Simulation summary

crystal; space group; method; electron effective mass for density of states calculations [m0]; conduction band effective density of states N_c at 300 K [per cm³]; energy offset of the second conduction band from the first [eV]; valence-band hole effective mass [m0]; density-of-states mass m_d* for holes [m0]; valence band effective density of states N_v at 300 K [per cm³]
BaCd2(AsO4)2; R-3; DFT-r2SCAN; 0.36; 5.4e+18; 2.85; 3.8; 7.2; 4.9e+20
Tl2BeBr4; P21/m; r2SCAN+rVV10; 0.75; 1.6e+19; 0.10; 1.4; 3.5; 1.7e+20